First-principles data

crystal  system  method  remark  net per-cycle Ru growth at 300 °C [atoms/nm²]
non-plasma ALD of ruthenium on (0001)-oriented ruthenium with O3 dosed after each Ru(C6H6)(tmm) pulse  doses: 10 Pa for 2 s then 100 Pa for 10 s, with 5 s purges, tmm: trimethylenemethane  a mean-field microkinetic model on optB88-vdW//rev-vdW-DF2 (worse than guessing on published processes)  this model missed its lab check; the model has no sink for the precursor's carbon, so any that stays limits growth; self-limited growth, with solid RuO2 favoured  4.4